We ran optB88-vdW on the (110) Ti2NbRh3 surface (P4/mmm) (film thickness 4.1 Å) (remark: doubtful: it includes the strain energy of another functional's geometry) and found that its surface energy γ is 2.12 J m⁻².
When the (100) Y2IrGe surface (P2_1/m) (film thickness 10.7 Å) is calculated with optPBE-vdW (remark: doubtful: it includes the strain energy of another functional's geometry), the surface energy γ is 1.22 J m⁻².
We ran HISS on the (100) surface of LiRaAgAs2 (I-4m2) (6.9 Å film) (remark: doubtful: it includes the strain energy of another functional's geometry) and found that its surface energy γ is 0.74 J m⁻².
When the (11-20) surface of MoCo3Si5 (P3m1) (3.8 Å film) is calculated with DFT (LDA) (remark: doubtful: it includes the strain energy of another functional's geometry), the surface energy γ is 2.39 J m⁻².
When the (11-20) HfZr2TiN4 surface (P3m1) (film thickness 7.7 Å) is calculated with DFT-HSE06 (remark: doubtful: it includes the strain energy of another functional's geometry), the surface energy γ is 2.52 J m⁻².
When the (11-20) surface of RbMgRhCl6 (P312) (9.4 Å film) is calculated with DFT-PBEsol, the surface energy γ is 0.37 J m⁻².
We ran DFT-r2SCAN on the (100) Be4B surface (P4/nmm) (film thickness 10.0 Å) and found that its surface energy γ is 2.09 J m⁻².
We ran DFT-PBEsol on the (101) Hf4Ru5Sn surface (P4/mmm) (film thickness 9.5 Å) and found that its surface energy γ is 2.88 J m⁻².
We ran optPBE-vdW on the (100) surface of IrSi (P21/c) (4.2 Å film) and found that its surface energy γ is 1.56 J m⁻².
We ran PET-OMAD-S (machine-learned potential) on the (010) Ag2Pd3Sn surface (C2/m) (film thickness 6.2 Å) and found that its surface energy γ is 1.29 J m⁻².
When the (110) Pt3Sn2 surface (Pnma) (film thickness 8.9 Å) is calculated with HISS (remark: doubtful: it includes the strain energy of another functional's geometry), the surface energy γ is 1.28 J m⁻².
When the (11-20) surface of Li2S (P63/mmc) (5.8 Å film) is calculated with DFT (LDA) (remark: doubtful: it includes the strain energy of another functional's geometry), the surface energy γ is 0.58 J m⁻².